First-principles data

With r2SCAN+U, we obtain for Mn2(HPO3)F2 in Pnma (at 600 K) a lattice thermal conductivity within one 100 nm grain (a) of 1.7 W/(m K), a lattice thermal conductivity within one 100 nm grain (b) of 1.9 W/(m K) and a lattice thermal conductivity within one 100 nm grain (c) of 1.6 W/(m K).
Calculations on Cr2VS4 in C2/m (at 600 K) with r2SCAN meta-GGA yield a lattice thermal conductivity within one 100 nm grain (a) of 3.6 W/(m K), a lattice thermal conductivity within one 100 nm grain (b) of 5.6 W/(m K) and a lattice thermal conductivity within one 100 nm grain (c) of 4.5 W/(m K).
Calculations on Mg₂SnGeN₄ in Pmn2₁ (temp. 300 K) with r2SCAN meta-GGA yield a lattice thermal conductivity within one 100 nm grain (a) of 21 W/(m K), a lattice thermal conductivity within one 100 nm grain (b) of 9.6 W/(m K) and a lattice thermal conductivity within one 100 nm grain (c) of 16 W/(m K).
With r2SCAN meta-GGA, we obtain for Al₄As₂O₉ in Pbam (temp. 600 K) a lattice thermal conductivity within one 100 nm grain (a) of 4.3 W/(m K), a lattice thermal conductivity within one 100 nm grain (b) of 5.1 W/(m K) and a lattice thermal conductivity within one 100 nm grain (c) of 6.7 W/(m K).
Calculations on Cu2HgSnTe3Se in Cm (at 300 K) with r2SCAN+rVV10 yield a lattice thermal conductivity within one 100 nm grain (a) of 1.4 W/(m K), a lattice thermal conductivity within one 100 nm grain (b) of 1.3 W/(m K) and a lattice thermal conductivity within one 100 nm grain (c) of 1.0 W/(m K).
With r2SCAN meta-GGA, we obtain for Bi₂O₃ in P2₁/c (temp. 300 K) a lattice thermal conductivity within one 100 nm grain (a) of 0.71 W/(m K), a lattice thermal conductivity within one 100 nm grain (b) of 1.1 W/(m K) and a lattice thermal conductivity within one 100 nm grain (c) of 0.83 W/(m K).
With r2SCAN+rVV10, we obtain for Ga₂TeSeS in Cc (temp. 300 K) a lattice thermal conductivity within one 100 nm grain (a) of 1.6 W/(m K), a lattice thermal conductivity within one 100 nm grain (b) of 1.2 W/(m K) and a lattice thermal conductivity within one 100 nm grain (c) of 2.0 W/(m K).
With r2SCAN meta-GGA, we obtain for Zn2MoO4(TeO3) in P21 (at 300 K) a lattice thermal conductivity within one 100 nm grain (a) of 1.4 W/(m K), a lattice thermal conductivity within one 100 nm grain (b) of 1.1 W/(m K) and a lattice thermal conductivity within one 100 nm grain (c) of 1.1 W/(m K).